Simulation summary

formula & space group & functional & result \\
\hline
NiCdF$_{4}$ & Cmmm & PET-OMat-S (machine-learned potential) & shear modulus (Hill average) 28.77 GPa; Young's modulus (Hill average) 78.00 GPa; Poisson's ratio (Hill average) 0.356; longitudinal speed of sound in a polycrystal 5.080 km/s; transverse speed of sound in a polycrystal 2.404 km/s; elastic Debye temperature 336.2 K \\
Hg$_{4}$Cd$_{2}$S$_{3}$Se$_{3}$ & Cm & PBEsol & shear modulus (Hill average) 15.28 GPa; Young's modulus (Hill average) 42.01 GPa; Poisson's ratio (Hill average) 0.374 \\